## La2ReOs2B5 (C2)
r2SCAN meta-GGA results
average net Bader charge per La atom: 1.52 e
average net Bader charge per Re atom: -0.04 e
average net Bader charge per Os atom: -0.51 e
average net Bader charge per B atom: -0.40 e

## Ca2Rh4CuSb3 (P-4m2)
r2SCAN meta-GGA results
average net Bader charge per Ca atom: 1.44 e
average net Bader charge per Rh atom: -0.78 e
average net Bader charge per Cu atom: 0.03 e
average net Bader charge per Sb atom: 0.07 e

## InMo3Se3 (P63/m)
r2SCAN meta-GGA results
average net Bader charge per In atom: 0.69 e
average net Bader charge per Mo atom: 0.64 e
average net Bader charge per Se atom: -0.87 e

## Ag2HP3O9 (P-1)
r2SCAN meta-GGA results
average net Bader charge per Ag atom: 0.76 e
average net Bader charge per H atom: 0.68 e
average net Bader charge per P atom: 3.86 e
average net Bader charge per O atom: -1.53 e

## Ca2Au3In (Fmmm)
r2SCAN meta-GGA results
average net Bader charge per Ca atom: 1.43 e
average net Bader charge per Au atom: -0.96 e
average net Bader charge per In atom: 0.01 e

## Nb6Ru5Cu (Immm)
r2SCAN meta-GGA results
average net Bader charge per Nb atom: 1.07 e
average net Bader charge per Ru atom: -1.16 e
average net Bader charge per Cu atom: -0.58 e

## KCaNpBr6 (P-31c)
r2SCAN+U results
average net Bader charge per K atom: 0.87 e
average net Bader charge per Ca atom: 1.57 e
average net Bader charge per Np atom: 2.01 e
average net Bader charge per Br atom: -0.74 e

## La2Ti2SiO9 (C2/m)
r2SCAN meta-GGA results
average net Bader charge per La atom: 2.24 e
average net Bader charge per Ti atom: 2.34 e
average net Bader charge per Si atom: 3.31 e
average net Bader charge per O atom: -1.38 e

## RhPt12Sn3 (P4/mmm)
r2SCAN meta-GGA results
average net Bader charge per Rh atom: 0.35 e
average net Bader charge per Pt atom: -0.34 e
average net Bader charge per Sn atom: 1.24 e

## Rb2Zn(SeO3)2 (R-3m)
r2SCAN meta-GGA results
average net Bader charge per Rb atom: 0.87 e
average net Bader charge per Zn atom: 1.40 e
average net Bader charge per Se atom: 1.97 e
average net Bader charge per O atom: -1.18 e

## Mg3Zn2As4 (C2/m)
r2SCAN meta-GGA results
average net Bader charge per Mg atom: 1.63 e
average net Bader charge per Zn atom: 0.51 e
average net Bader charge per As atom: -1.48 e

## Pd3Zn3Al2 (P-62m)
r2SCAN meta-GGA results
average net Bader charge per Pd atom: -1.38 e
average net Bader charge per Zn atom: 0.25 e
average net Bader charge per Al atom: 1.70 e